Simulation summary

With r²SCAN+rVV10, we obtain for a neutral Ni vacancy in PtPdNi4 (F-43m) (24-atom cell, from the pure elements) (remark: doubtful: it includes the strain energy of another functional's geometry) a formation energy E_f of 0.60 eV.